Calculations on tetragonal Ra3In2O5Cl2 (I4/mmm) with r²SCAN+rVV10 yield a magnetic moment of 0.00 μB/atom. Calculations on Rb2NaAuF6 (Fm-3m) with DFT-r2SCAN yield a magnetic moment of 0.00 μB/atom. Calculations on trigonal lithium radium actinium nitride Li2Ra2AcN3 (P3m1) with rev-vdW-DF2 yield a magnetic moment of 0.00 μB/atom. With r²SCAN+U, we obtain for cubic barium manganese chloride Ba2MnCl6 (Fm-3m) a magnetic moment of 0.00 μB/atom. Calculations on KAuSb (P63/mmc) with DFT-r2SCAN yield a magnetic moment of 0.09 μB/atom. With r²SCAN+U+rVV10, we obtain for orthorhombic TiICl2 (Cmcm) a magnetic moment of 0.00 μB/atom. Calculations on thoreaulite (SnTa2O6) with DFT-PBE yield a magnetic moment of 0.00 μB/atom. With DFT-r2SCAN, we obtain for rhombohedral Os-Ir compound Os4Ir (R3m) a magnetic moment of 0.00 μB/atom. With DFT-r2SCAN, we obtain for tetragonal cobalt(II) bromide (I-42d) a magnetic moment of 0.00 μB/atom. With DFT-r2SCAN, we obtain for K4PbO3 (P21) a magnetic moment of 0.00 μB/atom. Calculations on hexagonal indium gallium sulfide InGaS2 (P6_3mc) with rev-vdW-DF2 yield a magnetic moment of 0.00 μB/atom. Calculations on cubic lithium copper zirconium sulfide LiCu3ZrS4 (P-43m) with DFT-HSE06 yield a magnetic moment of 0.00 μB/atom. With DFT-r2SCAN, we obtain for monoclinic strontium zirconium rhenium oxide Sr2ZrReO6 (C2/m) a magnetic moment of 0.00 μB/atom. With r²SCAN+U+rVV10, we obtain for monoclinic lithium vanadium chloride LiVCl3 (C2/m) a magnetic moment of 0.00 μB/atom. Calculations on rock-salt rubidium fluoride (Fm-3m) with DFT-PBE yield a magnetic moment of 0.00 μB/atom. Calculations on HfTaTc2 (Fm-3m) with DFT-r2SCAN yield a magnetic moment of 0.00 μB/atom.